DFT results

Cu2MgBr4 (space group I-42m, tetragonal) by r²SCAN+rVV10 → net moment 0.00 μB per atom
RbEuP2O7 (space group R3m, rhombohedral) by r2SCAN (remark: the magnetic order is undecided) → net moment 0.55 μB per atom
ThZnBiN (space group P4/nmm, tetragonal) by r2SCAN → net moment 0.00 μB per atom
KMn4AsS3 (space group I4mm, tetragonal) by r2SCAN → net moment 0.00 μB per atom